Calculated properties

Task: estimate the rev-vdW-DF2 result for the band of the antisymmetric Hf-Cl stretch of Cl bonded to Hf (one mode per cell) at the reacting site after the step Ga-O-H* + HfCl4 → Ga-O-HfCl3* + HCl (earlier: GaMe3 binds at O-H and loses Me as CH4, then H2O replaces the grafted group's Me with OH, releasing CH4 (twice)) on α-cristobalite SiO2(101) with 4.9 single silanols per nm² (1.6 nm² cell) (remark: not checked against measurements; the product may have lower forms; less sure, as it couples to atoms that were held).
Answer: per-cell infrared absorption intensity for light polarized normal to the surface 0.3 km/mol